Computed values

ordered CsCl0.75Br0.25 (space group Pm-3m), V(Cl)[0], 32-atom simulation cell
functional: r²SCAN+rVV10
net spin moment of the cell: 1 μB
largest spin moment on one atom: 0.022 μB